Simulation summary

[DFT (PBE)] Cs₂ZnTiTe₄ in I4̄2m: density = 4.77 g/cm³, energy above competing phases = 76 meV/atom, cohesive energy = 2.95 eV/atom
[r2SCAN meta-GGA] CsRuSe2 in C2/m: density = 5.05 g/cm³, energy above competing phases = 44 meV/atom, cohesive energy = 3.74 eV/atom
[r2SCAN meta-GGA] Ce₂Ru₅B₄ in Fmmm, spin-paired calculation: density = 9.08 g/cm³, cohesive energy = 6.37 eV/atom, states at Fermi level = 0.674 per eV per atom
[r2SCAN+U] LuCr2O7 in P1: density = 3.34 g/cm³, states at Fermi level = 0.07 per eV per atom